AlN(0001), with three F for every four top Al atoms, surface Al atom (bonded to 3 N; 1.8 Å below the adsorbate-free surface's top heavy atom; one of 2 alike) beside intact adsorbed aniline, coverage 1.00 per nm² / HSE06 ΔSCF on r2SCAN+rVV10 geometries (remark: its lab check passed, but had no case like this; the slab has an unscreened polarization field; the slab's own field lowers the top's lines by roughly 0.55 eV against the substrate's; its calibration, in a metal, may not carry over; a bond of the surface opens) / core-level Al 2p3/2 binding energy (from the vacuum level of the adsorbate-free surface, calibrated to one measured line) 80.66 eV
the reaction AlH(CH3)F* → AlH(CH3)* + F* on Al/Ru-terminated RuAl(110) / harmonic transition-state theory on optB88-vdW//rev-vdW-DF2 (remark: the same calculation in rev-vdW-DF2 missed its lab check on barriers) / log10 of the forward rate constant in s⁻¹ (200 °C) 8.2 / log10 of the forward rate constant in s⁻¹ (300 °C) 9.3 / log10 of the forward rate constant in s⁻¹ (400 °C) 10.0 / log10 of the backward rate constant in s⁻¹ (300 °C, per site at unit coverages) 13.1 / log10 of the reaction probability per collision from the gas (300 °C) 0.0
β-silicon nitride in P63/m, Rh_{i} defect, charge -2, spin 1/2, about C3h symmetry, nucleus: Si with 4 N at 1.73 to 1.75 Å, 3.08 Å from the atom with the most spin, mean of 6 alike / HSE (remark: this charge is never the stable one; the isotropic part lacks core polarization) / isotropic ²⁹Si hyperfine coupling a 2.51 MHz / axial ²⁹Si hyperfine coupling b (A∥ = a + 2b) -0.29 MHz
clean Au(111) single-crystal surface, ordered monolayer of the amine C18H39N (R-NH2 → RNH2*, R = octadecyl), coverage 3.92 molecules nm⁻², 2 per surface cell / rev-vdW-DF2 (remark: not checked against measurements; without the herringbone reconstruction) / work function of the uncoated surface 5.49 eV
C in Fd-3m, Ti on C's site, charge +1, spin 1/2, about C1 symmetry, nucleus: Ti with 12 C at 1.81 to 2.61 Å, part of the defect and with the most spin / PBEsol on HSE06 geometries (remark: not checked against measurements) / quadrupole coupling eQVzz/h of ⁴⁷Ti 31.7 MHz
short-circuited CoSi2(001)/Hf0.5Zr0.5O2(001)/CoSi2(001) capacitor with a ferroelectric Pca2_1 film and Si-terminated electrodes, 8 cation planes thick, ordered alloy, fluorite-type CoSi2 strained to fit the film, abrupt single-domain model, polarization counted from cubic fluorite, with 1/2 N added for each outermost cation at its top interface / LDA on r2SCAN+rVV10 geometries (remark: not checked against measurements; the electrode is strained by up to 5.1%) / difference between the polarities in the two interfaces' mean electron barrier (polarized up minus down) -0.15 eV / energy difference between the polarities (polarized up minus down) 0.59 J/m²
initially bare Si(100), with buckled dimers (p(2×2)), then modified (added HBr: 5.1 per nm²), recoil ejection of H from the surface, kick along the outward normal to the H atom, which has 1 H-Si bond to the surface and lies 1.07 Å below the highest atom, 1.18 nm² cell at 0 K, one trajectory after a recoil of 3.932 eV / r2SCAN molecular dynamics / kinetic energy of the H along the normal (at 84.98 fs) 0.09 eV / kinetic energy of the H along the normal (at 96.96 fs) 0.08 eV
gas-phase formation of Ta(CH3O)4(SiH3) and CH3OH from Ta(CH3O)5 and SiH4 by silylation / r2SCAN-D4//ωB97X-D3(BJ) (remark: not checked against measurements; the saddle lies below the separated products) / activation enthalpy at 298 K (from separated reactants, singlet path) 113.4 kJ/mol
second intermediate in the aqueous cleavage of the B-O bond of B(OH)2-OSi(OH)3 (a cluster model of borosilicate glass) by water, 2 further explicit waters, in pure water, associative path; at this point: adduct / ωB97M-V/SMD//B3LYP-D4 / B-O Wiberg bond order (bond to the leaving group) 0.48 / intrinsic atomic orbital charge on the central B 0.92 e / intrinsic atomic orbital charge on the leaving O -0.78 e
the reaction Si2H6* → SiH3SiH2* + H* on Si-terminated tetragonal WSi2(112) precovered with 8.0 Cl per nm², 1.24 nm² cell / harmonic transition-state theory on RPBE//rev-vdW-DF2 (remark: the surface itself rearranges; the layer rearranges into a lower form than its reference; the layer rearranges into a higher form than its reference, and a lower one may exist; the layer has a lower arrangement that the search missed; the saddle has no imaginary mode on a rigid slab; may include a further rebuilding of the surface) / log10 of the backward rate constant in s⁻¹ (300 °C, per site at unit coverages) 11.2
interstitial H near Si3N4 on polar GaN faces, within amorphous Si3N4, 4.7 Å from interface 2, where it meets the (000-1) nitrogen face of GaN, attached to 1 N at charge +1 versus 1 Si at charge -1 / r²SCAN (remark: one site in one model; one charge is only metastable; the same calculation in HSE06 missed its lab check) / transition level above valence band of GaN (+1/-1) 2.52 eV
zirconium (Zr) in P63/mmc, Ge_{Zr} defect / RPBE on r2SCAN geometries (remark: not checked against measurements) / solution energy (against bulk Ge) -0.95 eV